{"compound": "InSbTe₂", "system": "Se_Te center (5-fold site) in a sheet, 1/16 substitution", "method": "r2SCAN", "vacuum work function [eV]": 4.00}
{"compound": "Ca-Zn-Ga compound Ca₃Zn₂Ga", "space_group": "P3̄m1", "system": "(101̄0) surface plane, slab thickness = 13.3 Å", "method": "r2SCAN", "vacuum work function [eV]": 3.12}
{"compound": "Mg-Y-Ag compound MgY₂Ag", "space_group": "P4/mmm", "system": "(110) surface plane, slab thickness = 13.0 Å", "method": "LDA", "vacuum work function [eV]": 3.63}
{"compound": "TlSe-type In₀.₅Ga₀.₅Se", "space_group": "I4/mcm", "system": "(100) surface plane, slab thickness = 12.1 Å", "method": "v2-sregTM", "vacuum work function [eV]": 5.12}
{"compound": "Ag4Al5", "space_group": "P-1", "system": "(010) surface, 8.5 Å film", "method": "HSEsol", "vacuum work function [eV]": 4.22}
{"compound": "La-Ga-Al compound LaGa₃Al", "space_group": "I4mm", "system": "(100) surface plane, slab thickness = 9.0 Å", "method": "PBEsol", "vacuum work function [eV]": 3.87}
{"compound": "Cr-Co compound CrCo₃", "system": "(0001)-oriented slab, thickness ~8 Å, Ni replacing the outermost Co atoms", "method": "r2SCAN", "remark": "doubtful: the cells may be in different spin or electronic states, so their differences needn't come from the stated change", "vacuum work function [eV]": 4.64}
{"compound": "Ti-W-Ir compound Ti₃WIr₂", "system": "(110)-oriented slab, film thickness ~9 Å, {110}-oriented with respect to the parent cubic axes", "method": "HSE03", "vacuum work function [eV]": 4.52}
{"compound": "Ta4Ru5Zn", "space_group": "P4/mmm", "system": "(110) surface, 6.7 Å film", "method": "r²SCAN+SOC", "vacuum work function [eV]": 4.74}
{"compound": "Cu-Sn compound Cu₃Sn", "space_group": "P6₃/mmc", "system": "(112̄0) surface plane, slab thickness = 5.5 Å", "method": "LDA", "vacuum work function [eV]": 4.44}
{"compound": "Nb4Ru5Zn", "space_group": "P4/mmm", "system": "(110) surface, 8.9 Å film", "method": "r²SCAN+D3(BJ)-ATM", "vacuum work function [eV]": 4.50}
{"compound": "SrMgAg", "space_group": "P4/nmm", "system": "(100) surface, 11.3 Å film", "method": "rev-vdW-DF2", "vacuum work function [eV]": 3.26}
{"compound": "Zr-Ru-Rh compound Zr₄RuRh", "space_group": "P4/mmm", "system": "(101) surface plane, slab thickness = 6.2 Å", "method": "HSE06", "vacuum work function [eV]": 2.94}
{"compound": "Ag-Al compound Ag₈Al₃", "space_group": "C2/m", "system": "(001) surface plane, slab thickness = 10.1 Å", "method": "r²SCAN+D3(BJ)-ATM+SOC", "vacuum work function [eV]": 4.19}
{"compound": "HfNb₂Si₂ (hafnium niobium silicide)", "system": "(100)-oriented slab, thickness ≈ 10 Å, indices referred to the ordered cell", "method": "PBEsol", "vacuum work function [eV]": 4.21}
{"compound": "Co-Pd-Ni compound Co₂Pd₃Ni₄", "space_group": "C2/m", "system": "(001) surface plane, slab thickness = 11.0 Å", "method": "r2SCAN", "vacuum work function [eV]": 4.80}
{"compound": "Sc-Au-Sn compound ScAuSn", "space_group": "P6₃mc", "system": "(101̄0) surface plane, slab thickness = 15.7 Å", "method": "AM05", "vacuum work function [eV]": 4.35}
{"compound": "TaW2B4", "space_group": "Immm", "system": "(100) surface, 7.7 Å film", "method": "TM", "vacuum work function [eV]": 4.57}
{"compound": "V₂CAs₂", "space_group": "R3̄m", "system": "freestanding sheet, number of layers: 2", "method": "vdW-DF-cx", "vacuum work function [eV]": 5.16}
{"compound": "Mg-Rh-Ag compound Mg₃RhAg₂", "system": "(101)-oriented slab, ~9 Å thick, indexed on the ordered crystal's axes, outermost Ag replaced by Au", "method": "MGGAC", "vacuum work function [eV]": 3.99}
{"compound": "Ti-Co-Ni compound Ti₅Co₆Ni", "space_group": "Immm", "system": "(001) surface plane, slab thickness = 11.8 Å", "method": "r²SCAN+rVV10", "vacuum work function [eV]": 4.55}
{"compound": "HfIrGe", "space_group": "P63mc", "system": "(10-10) surface, 11.0 Å film", "method": "r2SCAN", "remark": "doubtful: the cells may differ in a second way, such as a distortion that only some of them made, so their differences needn't come from the stated change", "vacuum work function [eV]": 4.78}
{"compound": "ThC (thorium carbide)", "system": "(001)-oriented slab, thickness ~8 Å, Zr replacing the outermost Th atoms", "method": "PBEsol", "vacuum work function [eV]": 4.16}
{"compound": "Ba-Pt-Al compound BaPt₂Al₂", "space_group": "P4/nmm", "system": "(100) surface plane, slab thickness = 11.1 Å", "method": "r²SCAN+SOC", "vacuum work function [eV]": 3.30}